{"compound": "surface reaction Al(CH3)3Cl_ads → Al(CH3)3_ads + Cl_ads on single-crystal Mo(111)", "method": "optB88-vdW//rev-vdW-DF2", "remark": "the same calculation in rev-vdW-DF2 missed its lab check; no saddle, as the path falls straight to the products", "maximum energy along the proposed reaction path, relative to the adsorbed reactant [eV]": 0.15}
{"compound": "reaction Co(tmeda)* → Co* + tmeda* on Al/Co-terminated CoAl(110)", "system": "tmeda: tetramethylethylenediamine", "method": "r²SCAN+rVV10//rev-vdW-DF2", "remark": "the same calculation in rev-vdW-DF2 missed its lab check; the energy of spin polarization is rev-vdW-DF2's; the program warned about an electronic state; no saddle was found on the path; the slab's lower magnetic state isn't used", "maximum energy along the proposed reaction path, relative to the adsorbed reactant [eV]": 1.72}
{"compound": "reaction Ni(cyclo[CCHCHCHCH])(Cp)* → Ni(Cp)* + cyclo[CCHCHCHCH]* on Ni(111)", "method": "rev-vdW-DF2", "remark": "this method missed its lab check; no saddle, and the path may rise further", "maximum energy along the proposed reaction path, relative to the adsorbed reactant [eV]": 0.83}
{"compound": "reaction Cu(CH3N(CH3)CH2C(CH3)O)(dmap)* → Cu(dmap)* + CH3N(CH3)CH2C(CH3)O* on Cu(111)", "system": "dmap: 1-dimethylamino-2-propoxide", "method": "optB88-vdW//rev-vdW-DF2", "remark": "the same calculation in rev-vdW-DF2 missed its lab check; no saddle was found on the path; the top lies below the separated reactants or products", "maximum energy along the proposed reaction path, relative to the adsorbed reactant [eV]": 0.12}
{"compound": "the reaction Co(PF3)2* → Co(PF3)* + PF3* on Co/Si-terminated CoSi(100)", "method": "optB88-vdW//rev-vdW-DF2", "remark": "the same calculation in rev-vdW-DF2 missed its lab check; a bond is so stretched that an adsorbate may be little more than its pieces; no saddle, as the path falls straight to the products; the top lies below the separated reactants or products", "maximum energy along the proposed reaction path, relative to the adsorbed reactant [eV]": -0.01}
{"compound": "the reaction Co(CH2CHCH2)(CO)2* → Co(CH2CHCH2)(CO)* + CO* on Si-terminated CoSi2(111)", "method": "r²SCAN+rVV10//rev-vdW-DF2", "remark": "the same calculation in rev-vdW-DF2 missed its lab check; no saddle, as the path falls straight to the products", "maximum energy along the proposed reaction path, relative to the adsorbed reactant [eV]": 0.27}
{"compound": "the reaction AlHCl* → AlCl* + H* on Al-terminated γ-TiAl(110)", "method": "optB88-vdW//rev-vdW-DF2", "remark": "the same calculation in rev-vdW-DF2 missed its lab check; no saddle was found on the path", "maximum energy along the proposed reaction path, relative to the adsorbed reactant [eV]": 0.10}
{"compound": "dissociation of adsorbed SiH2Cl2 to adsorbed SiH2Cl and Cl on Sc/Si-terminated ScSi(010) (unit cell with c < a < b)", "method": "optB88-vdW//rev-vdW-DF2", "remark": "the same calculation in rev-vdW-DF2 missed its lab check; it probably has a faster way to split; no saddle was found on the path", "maximum energy along the proposed reaction path, relative to the adsorbed reactant [eV]": 0.00, "E_max of the proposed path vs. gas-phase reactant [eV]": -2.46}
{"compound": "the reaction POF3* → PF2O* + F* on Rh(111)", "method": "r²SCAN+rVV10//rev-vdW-DF2", "remark": "the same calculation in rev-vdW-DF2 missed its lab check; no saddle, as the path falls straight to the products; the slab's lower magnetic state isn't used; the top lies below the separated reactants or products", "maximum energy along the proposed reaction path, relative to the adsorbed reactant [eV]": -0.06, "E_max of the proposed path vs. gas-phase reactant [eV]": -0.75}
{"compound": "the reaction MoH2(cyclo[CCHCHCHCH])(Cp)* → MoH2(Cp)* + cyclo[CCHCHCHCH]* on Si-terminated tetragonal MoSi2(112)", "method": "r²SCAN+rVV10//rev-vdW-DF2", "remark": "the same calculation in rev-vdW-DF2 missed its lab check; the barrier may be far too high, as the path may not begin at the reactant's lowest pose; an earlier saddle may be higher; no saddle, and the path may rise further", "maximum energy along the proposed reaction path, relative to the adsorbed reactant [eV]": 1.03}
{"compound": "SiCl2I2* → SiClI2* + Cl* on Si-terminated TiSi(210) (b < c < a)", "method": "r²SCAN+rVV10//rev-vdW-DF2", "remark": "the same calculation in rev-vdW-DF2 missed its lab check; an adsorbate has partly split; it probably has a faster way to split; no saddle was found on the path", "maximum energy along the proposed reaction path, relative to the adsorbed reactant [eV]": 0.28}
{"compound": "surface reaction CF2_ads → CF_ads + F_ads on single-crystal W(110)", "method": "optB88-vdW//rev-vdW-DF2", "remark": "the same calculation in rev-vdW-DF2 missed its lab check; no saddle, as the path falls straight to the products; the top lies below the separated reactants or products", "maximum energy along the proposed reaction path, relative to the adsorbed reactant [eV]": -0.05}
{"compound": "reaction Ru(chd)(CO)2* → Ru(CO)2* + chd* on Al-terminated RuAl(100)", "system": "chd: 1,3-cyclohexadiene", "method": "rev-vdW-DF2", "remark": "this method missed its lab check; no saddle was found on the path", "maximum energy along the proposed reaction path, relative to the adsorbed reactant [eV]": 0.77}
{"compound": "reaction SiH2CH3(a) → SiHCH3(a) + H(a) on IrSi(011), Si termination, b < a < c axis convention", "method": "RPBE//rev-vdW-DF2", "remark": "no saddle was found on the path", "maximum energy along the proposed reaction path, relative to the adsorbed reactant [eV]": 0.27}
{"compound": "the reaction Ta(NH2)I3* → Ta(NH)I3* + H* on N-terminated ε-TaN(10-11)", "method": "RPBE//rev-vdW-DF2", "remark": "the barrier may be far too high, as the path may not begin at the reactant's lowest pose; no saddle was found on the path; a reactant or product has no intact minimum; further bonds break past the saddle", "maximum energy along the proposed reaction path, relative to the adsorbed reactant [eV]": 0.66}
{"compound": "the reaction Al(dmap)I2* → Al(dmap)I* + I* on Al/Ni-terminated NiAl(110)", "system": "dmap: 1-dimethylamino-2-propoxide", "method": "r²SCAN+rVV10//rev-vdW-DF2", "remark": "the same calculation in rev-vdW-DF2 missed its lab check; a bond is so stretched that an adsorbate may be little more than its pieces; the barrier may be far too high, as the path may not begin at the reactant's lowest pose; the path may not begin at the reactant's pose; no saddle was found on the path", "maximum energy along the proposed reaction path, relative to the adsorbed reactant [eV]": 0.86}
{"compound": "reaction SiI2CH3(a) → SiICH3(a) + I(a) on PtSi(011), Si termination, b < a < c axis convention", "method": "optB88-vdW//rev-vdW-DF2", "remark": "the same calculation in rev-vdW-DF2 missed its lab check; no saddle, as the path falls straight to the products", "maximum energy along the proposed reaction path, relative to the adsorbed reactant [eV]": 0.24}
{"compound": "dissociation of adsorbed CuCl into adsorbed Cu and Cl on Al-terminated θ-CuAl2(001)", "method": "optB88-vdW//rev-vdW-DF2", "remark": "the same calculation in rev-vdW-DF2 missed its lab check; the surface itself rearranges; no saddle, as the path falls straight to the products", "maximum energy along the proposed reaction path, relative to the adsorbed reactant [eV]": 0.16, "E_max of the proposed path vs. gas-phase reactant [eV]": -3.18}
{"compound": "the reaction Ru(cyclo[C(CHCH3)CHCHCHCHCH])(chd)* → Ru(chd)* + cyclo[C(CHCH3)CHCHCHCHCH]* on Ru(0001)", "system": "chd: 1,3-cyclohexadiene", "method": "optB88-vdW//rev-vdW-DF2", "remark": "the same calculation in rev-vdW-DF2 missed its lab check; close to its periodic image, so may depend on the cell's size; the barrier may be far too high, as the path may not begin at the reactant's lowest pose; no saddle, as the path falls straight to the products", "maximum energy along the proposed reaction path, relative to the adsorbed reactant [eV]": 0.31}
{"compound": "reaction Ti(N(CH3)2)2(NH)Cl* → Ti(N(CH3)2)2(HCl)N* on N/Ti-terminated TiN(100)", "method": "optB88-vdW//rev-vdW-DF2", "remark": "the same calculation in rev-vdW-DF2 missed its lab check; probably too high; no saddle, and the path may rise further; the top lies below the separated reactants or products", "maximum energy along the proposed reaction path, relative to the adsorbed reactant [eV]": 2.53}
{"compound": "the reaction Zn(Me-amd)* → Zn* + Me-amd* on Ir(111)", "system": "Me-amd: N,N'-dimethylacetamidinate", "method": "optB88-vdW//rev-vdW-DF2", "remark": "the same calculation in rev-vdW-DF2 missed its lab check; no saddle was found on the path", "maximum energy along the proposed reaction path, relative to the adsorbed reactant [eV]": 0.00}
{"compound": "HCO* → CO* + H* on the Si-terminated C54-TiSi2(111) surface", "method": "r²SCAN+rVV10//rev-vdW-DF2", "remark": "the same calculation in rev-vdW-DF2 missed its lab check; no saddle was found on the path", "maximum energy along the proposed reaction path, relative to the adsorbed reactant [eV]": 0.75}
{"compound": "surface-mediated loss of the CH3NC(CH3)NCH2 ligand, Sc(CH3NC(CH3)NCH2)* → Sc* + CH3NC(CH3)NCH2*, on Al/Sc-terminated Al3Sc(111)", "method": "rev-vdW-DF2", "remark": "this method missed its lab check; no saddle was found on the path", "maximum energy along the proposed reaction path, relative to the adsorbed reactant [eV]": 1.09}
{"compound": "MoOCl* → MoCl* + O* on the Si-terminated Mo3Si(110) surface", "method": "rev-vdW-DF2", "remark": "this method missed its lab check; no saddle was found on the path", "maximum energy along the proposed reaction path, relative to the adsorbed reactant [eV]": 0.86}